vdW-DF-cx run on Sr2TiNbO6 (P4/mmm), -1% biaxial strain in the (001) plane finished: density of states within about 0.2 eV of the Fermi level = 0.197 states/eV per atom
DFT (r2SCAN) run on Ca4SnBi (P4mm, #99), fixed Ca4AlBi cell finished: density of states within about 0.2 eV of the Fermi level = 0.702 states/eV per atom
SCAN run on BaAl4 (I4/mmm, #139), at 1 GPa finished: density of states within about 0.2 eV of the Fermi level = 0.248 states/eV per atom
DFT (PBEsol) run on Mg2NF (R3m, #160), fixed Co2NF cell finished: density of states within about 0.2 eV of the Fermi level = 0.234 states/eV per atom, mean Fermi velocity = 1.862 10⁵ m/s
LDA (VWN) run on TiWMoAl (F-43m, #216) finished: density of states within about 0.2 eV of the Fermi level = 1.072 states/eV per atom, mean Fermi velocity = 2.404 10⁵ m/s
DFT (PBE) run on ordered RuP0.5As0.5 (Pmc21, #26) finished: density of states within about 0.2 eV of the Fermi level = 0.543 states/eV per atom
DFT (PBE) run on ZrTa3N4 (R-3m, #166), at 2 GPa finished: density of states within about 0.2 eV of the Fermi level = 0.412 states/eV per atom
DFT (PBEsol) run on GaNi2Cu (Fm-3m, #225) finished: density of states within about 0.2 eV of the Fermi level = 0.584 states/eV per atom, mean Fermi velocity = 4.904 10⁵ m/s
DFT (PBEsol) run on Cu2IrAg (C2/m, #12) finished: density of states within about 0.2 eV of the Fermi level = 0.665 states/eV per atom, mean Fermi velocity = 3.978 10⁵ m/s, Drude plasma energy (mean over directions) = 5.161 eV, resistivity times mean free path, ρλ (mean over directions) = 9.697 10⁻¹⁶ Ω m²
DFT (PBE) run on Hf3AlN (Cmcm, #63), (001) in-plane biaxial strain of +2.25%, no out-of-plane cell relaxation finished: density of states within about 0.2 eV of the Fermi level = 0.492 states/eV per atom, energy relative to the unstrained cell = 17.38 meV/atom, mean in-plane stress, positive in tension = 7.070 GPa
DFT (PBEsol) run on Mo2Rh3 (P-3m1, #164) finished: density of states within about 0.2 eV of the Fermi level = 1.313 states/eV per atom
DFT (r2SCAN) run on WTa2 (P-3m1) finished: density of states within about 0.2 eV of the Fermi level = 0.924 states/eV per atom
DFT (r2SCAN) run on Sr2HfNbO6 (Pmmm, #47) finished: density of states within about 0.2 eV of the Fermi level = 0.239 states/eV per atom
AM05 run on CoZnTe2 (P-3m1), -1.5% uniaxial strain along [11-20] finished: density of states within about 0.2 eV of the Fermi level = 0.685 states/eV per atom, mean Fermi velocity = 4.488 10⁵ m/s, energy relative to the unstrained cell = 1.023 meV/atom, uniaxial stress, positive in tension = -1.105 GPa
DFT (PBE) run on Ru3Co2Al5 (P2/m, #10), uniaxial strain ε = +0.5% along [100] finished: density of states within about 0.2 eV of the Fermi level = 0.635 states/eV per atom, energy relative to the unstrained cell = 0.225 meV/atom, uniaxial stress, positive in tension = 1.288 GPa
DFT (LDA) run on Pd2AuHg (Fm-3m, #225) finished: density of states within about 0.2 eV of the Fermi level = 0.295 states/eV per atom, mean Fermi velocity = 8.102 10⁵ m/s
DFT (LDA) run on WMo2Al (Ama2, #40), uniaxial strain ε = +2.4% along [001] finished: density of states within about 0.2 eV of the Fermi level = 0.448 states/eV per atom
DFT (r2SCAN) run on InAlNSb (Cm, #8), fixed InGaNSb cell finished: density of states within about 0.2 eV of the Fermi level = 0.328 states/eV per atom, mean Fermi velocity = 5.605 10⁵ m/s
DFT (PBE) run on Y2TiAlO6 (Fm-3m) finished: density of states within about 0.2 eV of the Fermi level = 0.424 states/eV per atom, spin polarisation near the Fermi level = 56.00 %, largest spin moment on one atom = 0.327 μB
DFT (r2SCAN) run on tetragonal MoSi2, +0.75% (110) biaxial strain finished: density of states within about 0.2 eV of the Fermi level = 0.074 states/eV per atom
DFT (PBEsol) run on CaFe2HfO6 (R32, #155), at 6 GPa finished: density of states within about 0.2 eV of the Fermi level = 0.579 states/eV per atom, spin polarisation near the Fermi level = -91.34 %, largest spin moment on one atom = 0.871 μB
PW91 run on Ni2SO (P4/mmm, #123) (remark: doubtful) finished: density of states within about 0.2 eV of the Fermi level = 0.874 states/eV per atom, mean Fermi velocity = 4.538 10⁵ m/s
DFT (r2SCAN) run on bcc Mo finished: density of states within about 0.2 eV of the Fermi level = 0.570 states/eV per atom, mean Fermi velocity = 8.322 10⁵ m/s
DFT (PBEsol) run on Au3Sb (Pmm2, #25) finished: density of states within about 0.2 eV of the Fermi level = 0.304 states/eV per atom, mean Fermi velocity = 8.470 10⁵ m/s